First-principles data

Crystal; Symmetry; Case; Theory; Remark; Result
tetragonal GaMn2Ge; I4mm, no. 107; (100) face, 8.1-Å-thick slab; DFT-PBEsol; doubtful; "D(E) averaged from about 0.2 eV below to about 0.2 eV above E_F 0.611 states/eV per atom; spin polarization near the Fermi level 26.44 %; largest local spin magnetic moment μ_spin 2.989 Bohr magnetons"
orthorhombic ordered Ga0.5Al0.5As0.5Sb0.5; Pmm2, no. 25; (010) face, 10.5-Å-thick slab; HISS; -; theoretical E_gap 1.20 eV
orthorhombic AuZr2C; Cmcm, no. 63; (100) face, 4.9-Å-thick slab; PET-OMat-S (machine-learned potential); -; specific surface energy 2.00 J/m²
AcOCl; P4/nmm; (100) surface, 4.2 Å film; DFT-PBEsol; -; valence band maximum below the vacuum level 6.46 eV
hexagonal CrTaB4; P6/mmm, no. 191; (11-20) face, 6.1-Å-thick slab; PBEsol+DMFT; -; "largest long-lived d-shell local moment in the paramagnetic state 0.358 Bohr magnetons; largest instantaneous d-shell magnetic moment 1.931 Bohr magnetons; quasiparticle mass enhancement 1.161"
tetragonal CuDyOSe; P4/nmm, no. 129; -; TASK; not the ground state; magnetic moment 1.25 μB/atom
monoclinic Bi2Rh2Sr; P21/m, no. 11; (100) face, 9.6-Å-thick slab; DFT (r2SCAN); -; WF 3.81 eV
Ruddlesden-Popper Sr3Fe2O6; I4/mmm; (101) surface, 7.5 Å film; SevenNet-0 (machine-learned potential); not the ground state; specific surface energy 0.71 J/m²
portlandite (CaH2O2); -; neutral V_H, supercell of 70 atoms; DFT (r2SCAN); -; "theoretical maximum gap around the Fermi energy 3.383 eV; theoretical energy gap between occupied and unoccupied states 1.529 eV"
Ag2Au3In; C2; -; BLYP; -; D(E) averaged from about 0.4 eV below to about 0.4 eV above E_F 0.305 states/eV per atom
hexagonal NaIBr2; P63/mmc, no. 194; (11-20) face, 11.5-Å-thick slab; DFT (LDA); doubtful: it includes the strain energy of another functional's geometry; specific surface energy 0.19 J/m²
ZrSe3; P21/m; -; r2SCAN-L; -; D(E) averaged from about 0.4 eV below to about 0.4 eV above E_F 0.075 states/eV per atom
TaNb2MoS8; Pmm2; -; DFT (LDA); -; D(E) averaged from about 0.4 eV below to about 0.4 eV above E_F 0.587 states/eV per atom
wolframite-type FeMoO4; P2/c; (110) surface, 3.6 Å film; DFT-PBEsol; -; "D(E) averaged from about 0.2 eV below to about 0.2 eV above E_F 0.480 states/eV per atom; spin polarization near the Fermi level -99.92 %; largest local spin magnetic moment μ_spin 3.234 Bohr magnetons"
trigonal Al3CuZr3Si2; P31m, no. 157; neutral Si_Al, supercell of 54 atoms; hybrid DFT (HSE06); -; D(E) averaged from about 0.4 eV below to about 0.4 eV above E_F 0.298 states/eV per atom
InGaAs2; C222; neutral In-on-As antisite (site 2 of 2), 24-atom cell; DSH; -; "theoretical energy gap between occupied and unoccupied states 0.000 eV; net magnetic moment of the simulation cell (spin only) 0.000 Bohr magnetons; largest local spin magnetic moment μ_spin 0.000 Bohr magnetons"